Calculated properties

## arsenic selenide (P-1)
r2SCAN+rVV10 results
mean electron effective mass: 0.62 electron masses
experiment: As2Se3 (phase not stated): electron mass 0.36 m_e

## Cl<sub>6</sub>Co<sub>2</sub>Rb (C2/c)
r2SCAN+U+rVV10 results
largest spin moment within a sphere: 2.64 μB
mean spin splitting in the top 1 eV of filled states: 0.025 eV
mean spin splitting in the bottom 1 eV of empty states: 0.031 eV
best other order less best altermagnet: 8.6 meV per magnetic atom